the gas-phase ion-pair formation e⁻ + Ti(NMe2)2(OH)2 → Ti(NMe2)(OH)2⁻ + NMe2⁺ (rearranged) + e⁻ by B2GP-PLYP-D3(BJ)//ωB97X-D3(BJ) (remark: not checked against measurements; a ground state's spin is unsure) → reaction threshold energy from thermochemistry at 0 K 8.91 eV
β-Ga$_2$O$_3$ (C2/m, #12), substitutional P on the O site ($\mathrm{P_{O}}$), defect charge +1, O site with coordination number 3, local symmetry Cs by HSE06 at r²SCAN's lattice → P–O bond length at the defect 1.721 Å
amorphous In-Zn oxide (In:Zn = 1:3), Zn atom (bonded to 4 O; 3.71 Å from the defect) at an O vacancy (charge +2; the missing O was bonded to 1 In and 3 Zn; nearest metals Zn at 2.2 Å, Zn at 2.2 Å, In at 2.6 Å, Zn at 2.6 Å and Zn at 3.5 Å) by HSE06 on r²SCAN geometries (remark: such values missed their lab check; a learned potential made the glass) → ⁶⁷Zn C_Q 26.3 MHz
antimonselite (Sb$_2$Se$_3$), substitutional Bi on the Sb site ($\mathrm{Bi_{Sb}}$), 4c Wyckoff site, 6 Se neighbors at an average of 2.95 Å, chemical potentials referenced to the elemental phases (Δμ$_i$ = 0) by HSE06 (remark: not checked against measurements) → energy of defect formation with the Fermi level at the gap centre -0.27 eV, most stable charge state with the Fermi level at midgap 0.00 e, E$_{form}$ at the VBM (q = +2) -0.59 eV, E$_{form}$ at the VBM (q = 0) -0.27 eV
vitreous GeS$_2$, reaction S-S + HBr → S-Br + H-S of one molecule with one S-S bond, at one 2.06 Å bond picked for a low product, with the attacked S bonded to 1 S and 1 Ge, and the leaving S to 1 S and 1 Ge at an angle of 114° to the bond by r²SCAN on r²SCAN+rVV10 geometries (remark: not checked against measurements; a learned potential made the glass) → energy of the pre-reaction complex relative to the gas-phase molecule and the bare glass -0.23 eV
rutile SnO2 (P42/mnm), N on O's site next to Zn on Sn's site, in its lowest form at each charge by DD-r²SCAN (remark: not checked against measurements) → minimum eigenvalue of the elastic dipole tensor P(q = +3), electron chemical potential at the VBM (positive for a defect that expands the host) 1.2 eV, P$_2$ (principal elastic dipole components ordered P$_1$ ≤ P$_2$ ≤ P$_3$, positive = expansive), q = +3, E$_F$ = E$_{VBM}$ 11.8 eV, largest elastic dipole eigenvalue at charge +3, Fermi energy at the valence-band maximum (positive if the lattice expands) 19.1 eV
a-In-Zn-O (cation ratio In:Zn = 5:1), O atom (of those within 4 Å) whose 1s level changes most at an O vacancy holding one H (charge +1) by r²SCAN ΔSCF (remark: not checked against measurements; a learned potential made the glass; without the cell's charged background, about 0.2 eV higher per unit of positive charge; some sites include a lasting rearrangement of the glass) → O 1s core-level shift (CLS) averaged over 21 sites and referenced to the mean O binding energy in the defect-free film 0.18 eV, lowest of 21 site-resolved oxygen 1s binding-energy shifts, with the oxygen mean in the defect-free film taken as zero -0.30 eV, O 1s BE shift vs. the defect-free film's O mean (highest of 21 sites) 0.71 eV, site-averaged oxygen 1s core-electron binding energy shift (ΔCEBE) for the 8 sites bonded to 3 indium and 1 zinc atoms, relative to the oxygen mean in the defect-free film 0.35 eV, mean O 1s binding energy of the 9 sites bound to 4 In minus that of all O atoms in the defect-free film 0.06 eV
pristine palladium (111) substrate, O atom (in C5O5W; bonded to C; O-C 1.16 Å; one of 4 alike) of reacted W(CO)6 (split into C5O5W (on Pd) and CO (on Pd)), coverage 0.95 × 10¹⁴ cm⁻² by r²SCAN on r²SCAN+rVV10 geometries (remark: other products may be lower) → ground-state partial charge on O from Bader analysis -1.12 e, net Bader charge of the core-ionized oxygen atom, core-hole charge included -0.73 e, Bader electrons gained by the adsorbate upon core-hole creation (overestimates the charge transfer) 0.84, range (max − min) of O 1s shifts over like atoms in the initial-state approximation 0.54 eV
bare hex-La$_2$O$_3$(0001), etch step *La + *OH + HF(g) → *La-F + H2O(g) (HF turning OH into H2O; once the site has reacted with 1 HF), computational cell spanning 1.20 nm² in the surface plane by HSE06-D3(BJ)//r²SCAN+rVV10 (remark: not checked against measurements; a barrierless path may exist; a higher saddle may lie on the way; no saddle was found) → barrier height above the first point on the reaction path 0.81 eV
α-Al$_2$O$_3$, F–C defect pair ($\mathrm{F_{O}}$–$\mathrm{C_{O}}$), charge +1, spin 1, about C1 symmetry, nucleus: Al with 5 O at 1.82 to 2.09 Å and 1 C at 2.10 Å, 2.1 Å from the atom with the most spin by r²SCAN on HSE06 geometries (remark: the ground state is unsure; the sign means little, as η is near 1) → quadrupole coupling constant C$_Q$(²⁷Al) -4.81 MHz
amorphous-phase InGaZnO$_4$, O atom (neighbours Ga at 1.87 Å (which has 5 O), In at 1.99 Å (5 O), In at 2.17 Å (6 O); 2.56 Å from the defect) at an O vacancy (charge +2; the missing O was bonded to 2 In and 2 Ga; nearest metals In at 2.2 Å, Ga at 2.3 Å, Ga at 2.4 Å, In at 2.7 Å and Ga at 3.3 Å) by r²SCAN ΔSCF (remark: not checked against measurements; a learned potential made the glass; without the cell's charged background, about 0.2 eV higher per unit of positive charge) → O 1s core-level shift (CLS) from the mean O binding energy in the pristine film -0.24 eV
monoclinic ZrO2 (P21/c), Ru on Zr's site, charge -3, spin 1/2, about C1 symmetry, nucleus: Zr with 7 O at 1.98 to 2.30 Å, 3.65 Å from the atom with the most spin by PBEsol on HSE06 geometries (remark: hardly checked against measurements for such a metal; this charge is never the stable one; the isotropic part is numerically unsure by about 3 MHz; the isotropic part lacks core polarization) → ⁹¹Zr isotropic hyperfine coupling constant 2.93 MHz
a-InGaZnO (In:Ga:Zn = 3:1:1), O atom (bonded to 4 In; 3.09 Å from the defect) at an O vacancy holding two H (charge 0; as two H on metals; the missing O was bonded to 2 In and 1 Ga; nearest metals In at 1.8 Å, Ga at 2.0 Å, In at 2.9 Å, Zn at 3.1 Å and In at 3.3 Å) by LAK on r²SCAN geometries (remark: such values missed their lab check; a learned potential made the glass; includes a lasting rearrangement of the glass; the sign means little, as η is near 1) → ¹⁷O quadrupole coupling constant (C_Q) 1.51 MHz
HfC (Fm-3m), Si on C's site by RPBE on r²SCAN geometries (remark: not checked against measurements) → defect formation energy of dissolved Si, carbon chemical potential from diamond, Si from its bulk 3.06 eV
ZnF2(110) with one added ZnF2 unit, ligand transfer F* + Hhfac → hfac* + HF, which hands hfac to the added Zn atom (originally bonded to 5 F), 1.65 nm² cell by transition-state theory on ωB97M-V//r²SCAN+rVV10 (remark: r2SCAN+rVV10 missed its lab check on barriers) → log10 of the rate constant (s⁻¹) from the adsorbed state at 150 °C 5.5, log10 of the rate constant (s⁻¹) from the adsorbed state at 250 °C 6.9, log10 of the rate constant (s⁻¹) from the adsorbed state at 350 °C 7.8
rhodium (100) surface, bare before adsorption, with 13.9 × 10¹⁴ H atoms/cm² adsorbed, reaction H(g) → H(surface), simulation cell with a 1.15 nm² cross-section parallel to the surface by rev-vdW-DF2//r²SCAN+rVV10 (remark: r2SCAN+rVV10 missed its lab check; r2SCAN+rVV10's magnetism here may be an artefact) → mean differential reaction energy over the range from zero to this coverage -2.92 eV
Cl/TiN(100) at a coverage of 5.6 atoms/nm² on the initially bare surface, recoil ejection of TiCl from the surface, 8.294 eV center-of-mass recoil of TiCl along the outward normal, with its Ti atom 2.25 Å below the highest atom and 5 Ti-N bonds to the substrate, cell area 0.71 nm², T = 0 K, one trajectory by r²SCAN molecular dynamics → potential energy change ΔV at 157.31 fs along the trajectory 7.14 eV
the reaction CO* → C* + O* on Si-terminated HfSi(210) (axes b < c < a) by r²SCAN+rVV10//rev-vdW-DF2 (remark: not checked against measurements; the surface itself rearranges) → reaction energy relative to isolated adsorbed species, without coadsorbate interactions -1.01 eV
cubic Y2O3 (Ia-3), Ca on Y's site next to N on O's site, charge +2, C1 symmetry by RPBE at r²SCAN's lattice → N–O bond length at the defect 1.276 Å
V_O defect in amorphous In-Al oxide, In/Al = 2/1, site-averaged value by DD-PBE0 (remark: a learned potential made the glass; not checked against measurements; in r2SCAN it would probably ionise first at most sites; a larger cell would probably lower r2SCAN's barrier at most sites) → minimum one-hop energy barrier for vacancy migration, charge 0 1.60 eV
reactant complex of the gas-phase protolysis Al(CH3CH(CH3)O)(CH3)2 + HBr → Al(CH3)2Br + CH3CH(CH3)OH, singlet state by ωB97X-D3(BJ) → interatomic distance R(Al-O) for the bond cleaved during the reaction 1.72 Å, Al-O Mayer bond order (bond broken by the reaction) 1.00, interatomic distance R(H-Br) for the bond cleaved during the reaction 1.47 Å, H-Br Mayer bond order (bond broken by the reaction) 0.88, Al–Br distance (bond formed in the reaction) 4.22 Å, Al-Br Mayer bond order (bond formed by the reaction) 0.00
pristine cobalt (0001) substrate, I atom (bonded to C, and to 2 Co of the surface) of intact adsorbed EtI, coverage 1.19 × 10¹⁴ cm⁻² by r²SCAN on r²SCAN+rVV10 geometries (remark: at best metastable, as a reacted form is lower) → ground-state partial charge on I from Bader analysis 0.03 e, net Bader charge of the core-ionized iodine atom, core-hole charge included 0.19 e, Bader electrons gained by the adsorbate upon core-hole creation (overestimates the charge transfer) 0.81
Ti5Si3 (P63/mcm), Ga on Ti's site, the lowest of the inequivalent sites by r2SCAN → atomic magnetic moment of gallium 0.01 μ_B, V$_{rel}$ -1.2 Å³, minimum Ga-Ti distance 2.54 Å, minimum Ga-Si distance 2.67 Å
cubic diamond (C), O–Mg defect pair ($\mathrm{O_{C}}$–$\mathrm{Mg_{C}}$), charge -1, spin 1/2, about Cs symmetry, nucleus: C with 4 C at 1.53 to 1.55 Å, 2.32 Å from the atom with the most spin, mean of 2 alike by DD-PBE0 on HSE06 geometries → carbon-13 contact hyperfine coupling 42.9 MHz, b(¹³C) (where A∥ = a + 2b) 4.88 MHz, site spin magnetisation (Voronoi-cell integration) 0.041 electrons